DFT results

SevenNet-l3i5 (machine-learned potential) run on Ba3Ti2SnO9 (P-3m1), neutral O vacancy (next to 2 Ti), 30-atom cell, from the pure elements finished: defect formation energy = 5.37 eV